Computed values

| Crystal | System | Functional | Remark | ΔE_seg from a substitutional site in bulk NiSi (negative = attractive) [eV] |
|---|---|---|---|---|
| Zn on the Ni site at the (110) twin boundary in MnP-type NiSi | solute on the Ni site 2.9 Å away from the interface plane, boundary area of 0.68 nm² per solute atom | DFT (r2SCAN) | not checked against measurements | -0.15 |